DFT-HSE06 gives ScSeI (space group Pmmn) a computed E_g^dir of 2.27 eV. DFT-PBE gives the (001) surface plane of Ba2TaMo3P4 (space group P4_2/mcm) (another cut) a surface energy of 1.06 J/m2.